| compound | case | functional | remark | result |
|---|---|---|---|---|
| O vacancy in the interfacial region of orthorhombic Hf0.5Zr0.5O2(100) on amorphous Al2O3 | site with 2 Al, 1 Hf and 1 Zr neighbors in amorphous Al2O3, 0.0 Å away from interface 1 | HISS | one site in one model; a lower structure may be missing; the same calculation in HSE06 missed its lab check | transition level above valence band of orthorhombic Hf0.5Zr0.5O2 (+2/+1) 4.88 eV |
| O vacancy with added Cl near the interface of orthorhombic Hf0.5Zr0.5O2(100) on amorphous SiO2 | located 0.3 Å inside the orthorhombic Hf0.5Zr0.5O2 layer from interface 1 | HSE06 | one site in one model; includes a wider rearrangement of the stack; this method missed its lab check | transition level above valence band of orthorhombic Hf0.5Zr0.5O2 (+3/+1) 0.88 eV; transition level above valence band of orthorhombic Hf0.5Zr0.5O2 (+1/-1) 4.55 eV |